First-principles data

Compound & Case & Functional & Heat-carrier mean free path (median) [nm] & Median group velocity vg of the heat carriers [km s⁻¹] & Median τ of heat-carrying phonons [ps] \\
\hline
trigonal chromium(III) sulfide & at 600 K & r²SCAN & 33 & 3.3 & 9.8 \\